First-principles data

When In (indium metal) [Fm-3m] is calculated with DFT-LDA, the density of states within about 0.2 eV of the Fermi level is 0.453 states/eV per atom, the elastic constant C11 is 47.22 GPa, the elastic constant C12 is 48.88 GPa and the elastic constant C44 is 9.56 GPa.
When Se2 Ta1 Te2 Y1 [P-6m2] is calculated with vdW-DF, the density of states within about 0.2 eV of the Fermi level is 0.911 states/eV per atom.
We ran DFT-LDA on a sheet of TiSe2 and found that its density of states within about 0.2 eV of the Fermi level is 0.315 states/eV per atom.
We ran r2SCAN+rVV10 on Ta2 W1 [Fmmm] and found that its density of states within about 0.2 eV of the Fermi level is 0.868 states/eV per atom and its mean Fermi velocity is 5.873 10⁵ m/s.
We ran r²SCAN on Mo1 N2 Nb1 [P-6m2] ((0001) biaxial strain, ε∥ = +2%, ε⊥ = 0) and found that its density of states within about 0.2 eV of the Fermi level is 0.520 states/eV per atom, its mean Fermi velocity is 3.561 10⁵ m/s, its energy relative to the unstrained cell is 20.31 meV/atom and its mean in-plane stress, positive in tension is 14.94 GPa.
We ran r2SCAN+D4 on Se (elemental selenium) [Pm-3m] and found that its density of states within about 0.2 eV of the Fermi level is 0.467 states/eV per atom, its mean Fermi velocity is 16.51 10⁵ m/s and its energy relative to the P3221 structure is 219.3 meV/atom.
We ran TPSS on Mo3Si (trimolybdenum silicide) [Pm-3n] (fixed Cr3Si cell) (remark: doubtful) and found that its density of states within about 0.2 eV of the Fermi level is 0.399 states/eV per atom.
When a two-dimensional (2D) nanosheet of Mo2 Re1 S5 Se1 (biaxial in-plane strain ε = +0.8%) is calculated with GGA-PBE (remark: doubtful), the density of states within about 0.2 eV of the Fermi level is 0.382 states/eV per atom.
When Ni2In3 [P-3m1] (+1.5% biaxial strain in the (11-20) plane) is calculated with optB86b-vdW, the density of states within about 0.2 eV of the Fermi level is 0.331 states/eV per atom.
When B2 YRh ([001] axis strained uniaxially by -2.25%) is calculated with GGA-PBEsol, the density of states within about 0.2 eV of the Fermi level is 0.491 states/eV per atom, the energy relative to the unstrained cell is 1.293 meV/atom and the uniaxial stress, positive in tension is -1.772 GPa.
When C2 Ga1 In1 Mn6 [P4/mmm] (+1.5% (001) biaxial strain) is calculated with TPSS, the density of states within about 0.2 eV of the Fermi level is 0.934 states/eV per atom, the spin polarisation near the Fermi level is -30.17 % and the largest spin moment on one atom is 2.641 μB.
We ran GGA-PBEsol on TiWC [P3m1] and found that its density of states within about 0.2 eV of the Fermi level is 0.330 states/eV per atom and its mean Fermi velocity is 2.261 10⁵ m/s.